{"formula": "wurtzite AlN", "sg": "#186", "case": "Zn(Al)-Ti(Al) associate, charge +1, spin 1/2, about Cs symmetry, nucleus: Ti with 4 N at 1.89 to 1.93 Å, part of the defect, 4.95 Å from the atom with the most spin", "xc": "PBEsol on HSE06 geometries", "remark": "not checked against measurements", "quadrupole coupling eQVzz/h of ⁴⁷Ti [MHz]": 11.1}
{"formula": "α-quartz SiO2(10-10) with 7.6 vicinal silanols per nm²", "case": "band of the Si-O stretch of OH bonded to Si (mixed with the motion of the slab's own bonds; the 3rd highest in wavenumber of 3 such; one mode per cell) at the reacting site after the step O-H* + HfCl4 → O-HfCl3* + HCl, 1.3 nm² cell", "xc": "rev-vdW-DF2", "remark": "not checked against measurements; the product may have lower forms", "infrared intensity (per cell, field normal to the surface) [km/mol]": 5.8}
{"formula": "amorphous Ga-Zn oxide (Ga:Zn = 1:5)", "case": "O atom (of a hydroxyl; neighbours Zn at 2.06 Å (which has 4 O), Zn at 2.14 Å (5 O), Ga at 2.15 Å (5 O); H at 0.970 Å; 0.97 Å from the defect) at interstitial H (charge +1; as a hydroxyl; nearest metals Zn at 2.5 Å, Zn at 2.5 Å, Ga at 2.7 Å, Zn at 2.9 Å and Zn at 3.3 Å)", "xc": "r2SCAN with half a core hole", "remark": "such values missed their lab check; a learned potential made the glass", "shift of the onset of the O K-edge absorption (relative to the same atom without the defect) [eV]": 1.79, "shift of the centroid of the O K-edge absorption (relative to the same atom without the defect) [eV]": 0.99}
{"formula": "GaSb (F-43m) with Sn on 3.12% of the Ga sites (5.5×10²⁰ cm⁻³)", "case": "periodic array of neutral dopants, at the undoped r2SCAN+rVV10 lattice, no spin-orbit coupling", "xc": "LAK on r2SCAN geometries", "remark": "not checked against measurements", "shift of the valence band edge on doping (aligned at the host's cores) [eV]": -0.038, "spectral weight kept by the valence band edge [%]": 100, "share of the valence band edge on Sn [%]": 0.8, "shift of the conduction band edge on doping (aligned at the host's cores) [eV]": -0.052, "spectral weight kept by the conduction band edge [%]": 99, "share of the conduction band edge on Sn [%]": 5.4}
{"formula": "shorted PbTiO3-based FeCAP (P4mm phase, (001) orientation) with Pt(001) electrodes", "case": "17 cation planes, terminated by PbO, fcc Pt lattice-matched to the film, abrupt interfaces, single-domain polarization, all outermost cations at the top interface substituted by Ba, downward polarization (away from the top)", "xc": "r2SCAN+rVV10", "remark": "not checked against measurements", "out-of-plane polarization in the film's middle as a share of the bulk's [%]": 93}
{"formula": "Al3As4In", "sg": "#215", "case": "Si(As) center, alloy with ordered site occupancies", "xc": "HSE06", "remark": "not converged with the cell's size; not checked against measurements", "transition level above valence band (0/-1) [eV]": 0.31, "transition level below conduction band (0/-1) [eV]": 1.84}
{"formula": "HfO2 (polar orthorhombic Pca2₁) doped with Ho on 18.8% of the cation sublattice and charge-balanced by vacancies on 4.69% of O sites", "case": "fully relaxed Hf26Ho6O61 supercell, one special quasi-random structure", "xc": "r2SCAN+rVV10", "remark": "not checked against measurements; the polar phase is strongly distorted", "Hill bulk modulus [GPa]": 215, "Hill shear modulus [GPa]": 93}
{"formula": "amorphous In-Ga-Zn oxide (In:Ga:Zn = 1:3:2)", "case": "O atom (bonded to 1 In and 2 Ga; 3.03 Å from the defect) at an O vacancy with one H 2.5 Å away (charge -1; as H on metal; the missing O was bonded to 2 In, 1 Ga and 1 Zn; the metals nearest to the vacant site are In at 1.8 Å, In at 1.9 Å, Ga at 2.3 Å, Zn at 2.5 Å and Zn at 3.7 Å)", "xc": "LAK on r2SCAN geometries", "remark": "such values missed their lab check; a learned potential made the glass; metals trap two of the electrons, and in HSE06 such forms are almost never as stable as charge +1", "quadrupole coupling C_Q of ¹⁷O [MHz]": 5.33}
{"formula": "a-Si:H (10% H, H12Si108 cell)", "case": "reaction Si-H + H2S → Si-SH + H2 of one molecule with one Si-H bond, low-product site with a 1.5 Å Si–H bond, target Si bound to 1 H and 3 Si, leaving H bound to 1 Si", "xc": "transition-state theory on r2SCAN+rVV10", "remark": "not checked against measurements; a learned potential made the glass; other bonds change too; some cells of the glass have a lower form; no tunnelling or back reaction", "log10 of the rate per bond in s⁻¹ (in equilibrium with the gas at 1 bar, 400 °C)": -5.8, "log10 of the rate per bond in s⁻¹ (in equilibrium with the gas at 1 bar, 900 °C)": -0.8}
{"formula": "bixbyite In2O3", "sg": "Ia-3", "case": "Ba on In's site, S6-symmetric In site, charge -1, no free-carrier scattering, 1e20 defects/cm³", "xc": "PBEsol (partly with r2SCAN force constants) + T-matrix and Boltzmann transport", "remark": "the same calculation in r2SCAN missed its lab check on dopants that give free carriers; the defect's scattering is probably a little low; rough, as an atom is too loosely held to be harmonic", "lattice thermal conductivity at 300 K (free paths limited by boundaries to 20 nm) [W/(m K)]": 3.20, "lattice thermal conductivity at 300 K (free paths limited by boundaries to 100 nm) [W/(m K)]": 4.89, "lattice thermal conductivity at 300 K (free paths limited by boundaries to 1000 nm) [W/(m K)]": 7.31}
{"formula": "MoOCl4* + SiCl3* → MoOCl3* + SiCl4* on the Mo/Si-terminated tetragonal MoSi2(110) surface", "xc": "r2SCAN+rVV10//rev-vdW-DF2", "remark": "this method puts whole depositions too far uphill", "reaction energy (each species adsorbed separately) [eV]": -0.31}
{"formula": "cubic O3Sc2", "sg": "#206", "case": "Ir(Sc) center, Wyckoff 8a site, 6-fold coordinated by O, mean neighbour distance 2.12 Å", "xc": "HSE06", "distance from the Ir atom to its nearest neighbour, O (charge +3) [Å]": 1.92, "displacement of the Ir atom from the lattice site (charge +3) [Å]": 0.00, "distance from the Ir atom to its nearest neighbour, O (charge +2) [Å]": 1.97, "displacement of the Ir atom from the lattice site (charge +2) [Å]": 0.00, "distance from the Ir atom to its nearest neighbour, O (charge +1) [Å]": 2.00, "displacement of the Ir atom from the lattice site (charge +1) [Å]": 0.00}
{"formula": "the reaction Al(CH3)2Cl* → Al(CH3)2* + Cl* on Rh(100)", "xc": "rev-vdW-DF2", "remark": "this method puts whole depositions too far uphill", "reaction energy (each species adsorbed separately) [eV]": -0.24}
{"formula": "Si2Ti", "sg": "#63", "case": "Rh(Ti) center", "xc": "PBEsol on r2SCAN geometries", "remark": "not checked against measurements", "solution energy (against bulk Rh and bulk Ti) [eV]": 1.93}
{"formula": "gaseous SnOI", "case": "name: iodooxotin", "xc": "G0W0@ωB97X-D3(BJ)//ωB97X-D3(BJ)", "remark": "not checked against measurements", "binding energy of occupied level 13 (counted from the highest, with levels of like energy grouped) [eV]": 21.1, "binding energy of occupied level 14 (counted from the highest, with levels of like energy grouped) [eV]": 27.3, "binding energy of occupied level 15 (counted from the highest, with levels of like energy grouped) [eV]": 29.4}
{"formula": "clean Si0.5Ge0.5(100)-p(2×2) with asymmetric dimers after uptake of 1.6 H/nm²", "case": "in-plane supercell area: 1.23 nm2", "xc": "r2SCAN+rVV10", "remark": "from a provisional projection; one random arrangement of the alloy", "mean H-Si ICOHP (added H bonded to 1 Si) [eV]": -6.08, "mean H-Si bond order ICOBI (added H bonded to 1 Si)": 0.93}
{"formula": "CTa2", "sg": "#164", "case": "Cd(i) center", "xc": "optB86b-vdW on r2SCAN geometries", "remark": "not checked against measurements; it pushes an atom of C off its site", "solution energy (against bulk Cd) [eV]": 8.09}
{"formula": "reactant complex of the gas-phase ligand exchange Al(CH3CH(CH3)O)(CH3)2 + In(CH3)3 → Al(CH3)3 + In(CH3CH(CH3)O)(CH3)2", "case": "in the singlet electronic state", "xc": "ωB97X-D3(BJ)", "In-O distance (bond that the reaction forms) [Å]": 3.54, "In-O Mayer bond order (bond that the reaction forms)": 0.00}
{"formula": "theta-Al2O3", "case": "Hf(Al) center, charge 0, spin 1/2, on the Al site with 6 O at a mean 1.93 Å, about Cs symmetry, nucleus: O with 2 Al at 1.76 to 1.81 Å and 1 Hf at 2.04 Å, 2.04 Å from the atom with the most spin, mean of 2 alike", "xc": "r2SCAN on HSE06 geometries", "quadrupole coupling eQVzz/h of ¹⁷O [MHz]": -1.27, "net spin on the atom (in its Voronoi cell) [electrons]": 0.079}
{"formula": "amorphous In-Ga-Zn oxide (In:Ga:Zn = 10:1:1)", "case": "O atom (bonded to 4 In; 3.34 Å from the defect) at an O vacancy (charge 0; the missing O was bonded to 2 In, 1 Ga and 1 Zn; nearest metals In at 1.4 Å, Ga at 1.7 Å, In at 2.5 Å, Zn at 2.6 Å and In at 3.5 Å)", "xc": "HSE06 on r2SCAN geometries", "remark": "such values missed their lab check; a learned potential made the glass", "quadrupole coupling C_Q of ¹⁷O [MHz]": -2.86}
{"formula": "amorphous In-Zn oxide (In:Zn = 1:1)", "case": "O atom (bonded to 4 In; 2.91 Å from the defect) at an O vacancy holding one H (charge +1; as H on metal; the missing O was bonded to 2 In and 2 Zn; nearest metals Zn at 1.9 Å, In at 2.1 Å, Zn at 2.6 Å, In at 3.0 Å and In at 3.6 Å)", "xc": "LAK on r2SCAN geometries", "remark": "such values missed their lab check; a learned potential made the glass", "quadrupole coupling C_Q of ¹⁷O [MHz]": -1.68}
{"formula": "GaP(110) at zero adsorbate coverage", "case": "etch step CH3Cl(g) → CH3 (on 1 P) + Cl (on 1 Ga) (CH3Cl breaking its C-Cl bond), in-plane supercell area: 1.25 nm2", "xc": "ωB97M-V//r2SCAN+rVV10", "remark": "not checked against measurements", "adsorption energy before reaction (negative if bound) [eV]": -0.60, "reaction energy (from the separated reactants to the product) [eV]": -1.80}
{"formula": "aqueous [Ga(C3H4N2)3(H2O)3]³⁺ ion", "case": "octahedral, singlet, ligand bound by 3 ring N, protonated at ring N ×3; ligand, in any protonation state: imidazole", "xc": "ωB97M-V/SMD//B3LYP-D4 with no outer waters", "Wiberg bond order from Ga to the ligand's ring N": 0.49, "Wiberg bond order from Ga to water": 0.35}
{"formula": "aqueous oxidation of the SiH2-Si back bond at an edge site of an H-capped Si10 cluster modelling silicon (100), by H2O2 with NH3", "case": "3 additional explicit water molecules, 1 M preassociated etchant, stepwise oxidation", "xc": "PBE0-D3(BJ)/SMD//B3LYP-D4", "remark": "this method missed its lab check", "Gibbs energy barrier at 25 °C (largest rise from the reactants or any minimum reached first) [kJ/mol]": 75.9, "log10 of the Eyring rate per bond in s⁻¹ (25 °C, 1 mol/L of preassociated etchant)": -0.5}
{"formula": "F loss from adsorbed IrF6 to give IrF5* and F* on the Al/Ir termination of IrAl(110) after preadsorption of 2.9 CH3CH(CH2)CH3/nm²", "case": "periodic surface cell of 1.02 square nanometres", "xc": "rev-vdW-DF2", "remark": "this method missed its lab check on clean surfaces' barriers; the clean surface's value is doubtful", "energy of the transition state less that on the clean surface, both relative to the gas [eV]": -0.98}
{"formula": "amorphous ZnSnO3", "case": "reaction Zn-O + NH3 → Zn-NH2 + H-O of one molecule with one Zn-O bond, at one 1.96 Å bond picked for a low product, with the attacked Zn bonded to 4 O, and the leaving O to 3 Zn and 1 Sn at angles of 98°, 109° and 148° to the bond, with the molecule beside it, before it reacts", "xc": "r2SCAN+rVV10", "remark": "a learned potential made the glass; other bonds change too", "distance from the attacked Zn to the leaving O [Å]": 1.85, "distance from the attacked Zn to the molecule's N [Å]": 3.30, "distance from the molecule's N to the transferred H [Å]": 1.03, "distance from the leaving O to the transferred H [Å]": 3.83}
{"formula": "the reaction SiH4* + F* → SiH3* + HF* on Si-terminated Mo3Si(110) precovered with 17.7 F per nm²", "case": "1.35 nm² cell", "xc": "optB88-vdW//rev-vdW-DF2", "remark": "not checked against measurements; the surface itself rearranges; it may split as it lands; the layer rearranges into a higher form than its reference, and a lower one may exist", "reaction energy (each species adsorbed separately) [eV]": 1.47}
{"formula": "amorphous In-Ga oxide (In:Ga = 2:1)", "case": "Ga atom (bonded to 4 O; 3.18 Å from the defect) at interstitial H (charge -1; as H on metal; nearest metals In at 1.9 Å, In at 2.0 Å, In at 2.3 Å, Ga at 3.2 Å and In at 3.3 Å)", "xc": "r²SCAN", "remark": "not checked against measurements; a learned potential made the glass; usually not the lowest form at this charge; without the cell's charged background, about 0.2 eV higher per unit of positive charge; with the core hole its sign may differ", "initial-state Ga 1s binding-energy shift (relative to its element's mean in the defect-free film) [eV]": -0.39, "initial-state Ga 1s binding-energy shift (relative to the same atom without the defect) [eV]": -0.27}
{"formula": "hafnon (HfO4Si)", "case": "P(Si)-N(O) associate, q = -2", "xc": "r²SCAN", "remark": "such values missed their lab check", "initial-state O 1s binding-energy shift from the perfect crystal (one atom 3.5 Å from the defect's centre) [eV]": -0.91, "initial-state O 1s binding-energy shift from the perfect crystal (one atom 3.7 Å from the defect's centre) [eV]": -0.56, "initial-state O 1s binding-energy shift from the perfect crystal (one atom 4.3 Å from the defect's centre) [eV]": -0.94, "initial-state O 1s binding-energy shift from the perfect crystal (one atom 4.6 Å from the defect's centre) [eV]": -1.06}
{"formula": "interstitial-type O defect near the boundary of a SiO2 layer on Si3N4", "case": "3.0 Å into the amorphous SiO2 from interface 1, bonded to 2 Si at charge 0, bonded to 2 Si at charge -2, Fermi level at the VBM of amorphous Si3N4, against O2 molecules", "xc": "r²SCAN", "remark": "one site in one model; the defect moves or rebonds away from this site; not checked against measurements", "formation energy (charge 0) [eV]": 1.05}
{"formula": "B(CH2)(CH3)2 + HBr abstraction channel of the gas-phase Br + B(CH3)3 reaction", "xc": "r2SCAN-D4//ωB97X-D3(BJ)", "reaction enthalpy at 298 K [kJ/mol]": 21.1}
{"formula": "amorphous indium gallium zinc oxide with an atomic ratio of In:Ga:Zn = 2:1:3", "case": "O atom (bonded to 3 In and 1 Zn; to 3 In and 2 Zn without the defect; 2.33 Å from the defect) at an O vacancy (charge +2; the missing O was bonded to 3 In and 1 Ga; nearest metals In at 2.2 Å, In at 2.3 Å, In at 2.5 Å, Ga at 2.6 Å and Ga at 3.1 Å)", "xc": "HSE06 on r2SCAN geometries", "remark": "such values missed their lab check; a learned potential made the glass; the sign means little, as η is near 1", "quadrupole coupling C_Q of ¹⁷O [MHz]": -2.44}